{"formula": "ZnCuZrHf", "sg": "P4mm", "xc": "DFT-r2SCAN", "shortest Hf–Cu bond length [angstrom]": 2.74, "shortest Hf–Zn bond length [angstrom]": 2.84, "shortest Zr–Zn bond length [angstrom]": 2.89}
{"formula": "NpCe2Sr3N6", "sg": "C2/m", "xc": "DFT-r2SCAN", "saturation magnetisation μ_0M_s [T]": 0.17, "spin polarisation at the Fermi level [%]": 98}
{"formula": "CoTi6Se2", "sg": "P-62m", "xc": "DFT-r2SCAN", "n(Ti 3d) per atom summed over filled states": 3.0, "mean energy of the filled titanium 3d states measured from the Fermi level [eV]": -1.65, "n(Co 3d) per atom summed over filled states": 7.8, "mean energy of the filled cobalt 3d states measured from the Fermi level [eV]": -2.31, "n(Se 4p) per atom summed over filled states": 4.5, "mean energy of the filled selenium 4p states measured from the Fermi level [eV]": -5.91}
{"formula": "GaZn7Cu5", "sg": "Imm2", "xc": "DFT-r2SCAN", "Drude plasma energy ħΩ_p [eV]": 5.18, "rms electron group velocity at E_F [×10⁵ m/s]": 8.93, "ρλ [×10⁻¹⁶ Ω m²]": 18.0, "ħω_p,min [eV]": 4.67, "ħω_p (max) [eV]": 5.84, "best-axis ρλ [×10⁻¹⁶ Ω m²]": 15.0}